{"formula": "InKP2", "sg": "P2_12_12_1, #19", "xc": "hybrid DFT (HSE06)", "theoretical least direct gap [eV]": 2.28, "theoretical band gap with spin-orbit coupling [eV]": 1.74, "density [g/cm³]": 3.15, "energy above competing phases [meV/atom]": 9}